r2SCAN+rVV10 predicts that half-Heusler YNiBi has a bulk modulus of 91 GPa.
r²SCAN predicts that La3Cd (Pm-3m) (no spin) has a bulk modulus of 37 GPa.